{"formula": "V6AlGa", "sg": "P-4m2", "case": "-0.5% biaxial strain in the (001) plane", "xc": "GGA-PBEsol", "mean atomic volume [Å3/atom]": 13.3}
{"formula": "monoclinic Ge3Hg3Se5Te", "sg": "C2/m", "xc": "MACE-MPA-0 (machine-learned potential)", "mean atomic volume [Å3/atom]": 24.6}
{"formula": "hexagonal CuTi6P2", "sg": "P-62m", "xc": "GGA-PBEsol", "mean atomic volume [Å3/atom]": 14.6}
{"formula": "tetragonal Al4CoNi2", "sg": "P4/mmm", "xc": "GGA-PBEsol", "mean atomic volume [Å3/atom]": 12.9}
{"formula": "Ti3NbMo4", "sg": "P4/mmm", "xc": "mBEEF", "mean atomic volume [Å3/atom]": 15.7}
{"formula": "Nb2C", "sg": "P-3m1", "xc": "MS-PBEl", "mean atomic volume [Å3/atom]": 14.0}
{"formula": "Sc4Sb2SiP", "sg": "P-3m1", "xc": "GGA-PBEsol", "mean atomic volume [Å3/atom]": 21.5}
{"formula": "Nb7Sn", "sg": "I4/mmm", "case": "-1.2% biaxial strain in the (110) plane", "xc": "MACE-MPA-0 (machine-learned potential)", "mean atomic volume [Å3/atom]": 18.3}